| formula | space group | system | theory | remark | result |
|---|---|---|---|---|---|
| hexagonal-diamond Ge | P63/mmc | Mn substituting for Ge, 1 in 48 | TASK | doubtful: the moment doesn't fit the electron count, so bands are partly filled on this k-mesh | net spin moment of the cell 3.5 μB; largest spin moment on one atom 3.845 μB |
| (112̄0) InGa₄As₃Sb₂ surface | R3m | 4.2 Å film | SG4 | - | electron affinity 3.64 eV |
| Zr₂Ti₄CrN₇ | I4/mmm | - | optB88-vdW | not the ground state; doubtful: it includes the strain energy of another functional's geometry | formation energy -1.70 eV per atom |
| MgLaIr₂Ge₂ | P3̄m1 | Ba substitutional on La, 1 in 6 | DFT (PBEsol) | - | density of states within about 0.4 eV of the Fermi level 0.494 states/eV per atom |